m-hafnia, Tc atom occupying a Hf lattice site, spin-polarized, total moment 1 μB at charge state -2 and 0 μB at charge state -3 by hybrid DFT (HSE06) (remark: one charge is never the lowest (negative U); a lower electronic state was found; the host also self-traps holes; such energies were too low in their lab check) => photon energy of vertical emission on hole capture at charge -3, if radiative 3.90 eV